DFT results

Al(CH$_3$)$_3$_ads + MoO$_2$Br$_2$_ads → Al(CH$_3$)$_3$Br_ads + MoO$_2$Br_ads over Mo(111)
functional: optB88-vdW//rev-vdW-DF2
remark: the same calculation in rev-vdW-DF2 missed its lab check; close to its periodic image, so may depend on the cell's size; a much lower path may exist; only an estimate, as no saddle converged; further bonds break past the saddle
E$_a$ relative to separately adsorbed reactants: 2.48 eV

the reaction Ru(dmbd)(CO)3* + O* → Ru(CH3C(CH)C(CH2)CH3)(CO)3* + OH* on Ru(10-11), dmbd: 2,3-dimethylbutadiene
functional: rev-vdW-DF2
remark: this method missed its lab check
E$_a$ relative to separately adsorbed reactants: 1.61 eV